Simulation summary

Q: What does r²SCAN give for Ti$_3$VMo$_4$ (Immm)?
A: The nearest neighbours (V–Mo) is 2.58 Å and the nearest neighbours (Ti–Mo) is 2.64 Å.

Q: What does r²SCAN+U+rVV10 give for Rb3CuHg2Cl9 (C2/m)?
A: The sizes of spin moments (with spin-orbit coupling, Cu) is 0.53 μB.